Crystal; Case; Method; Remark; Result
silicon-rich hydrogenated amorphous silicon nitride (SiN:H) with 13% H (modelled as Si52N56H16); reaction Si-N + H2 → Si-H + H-N of one molecule with one Si-N bond, at one 1.75 Å bond picked as typical, with the attacked Si bonded to 4 N, and the leaving N to 3 Si at angles of 125° and 127° to the bond, with the molecule beside it, before it reacts; r2SCAN+rVV10; the glass is a bond-switching model; "Si(attacked)–N(leaving) distance 1.75 angstrom; distance of the molecule's attacking hydrogen atom from the attacked silicon atom 4.15 angstrom; distance d(H–H) between the molecule's attacking atom and the atom being transferred 0.75 angstrom; interatomic distance between the departing N and the migrating H 3.26 angstrom"
a-SiN:H with 20 at.% H (Si44N62H26 model); reaction Si-N + CH3OH → Si-OCH3 + H-N of one molecule with one Si-N bond, at one 1.74 Å bond picked as typical, with the attacked Si bonded to 1 H and 3 N, and the leaving N to 3 Si at angles of 111° and 126° to the bond, with the molecule beside it, before it reacts; r2SCAN+rVV10; the glass is a bond-switching model; "Si(attacked)–N(leaving) distance 1.73 angstrom; distance of the molecule's oxygen atom from the attacked silicon atom 4.38 angstrom; distance between the O of the molecule and the transferred H 0.98 angstrom; interatomic distance between the departing N and the migrating H 5.13 angstrom"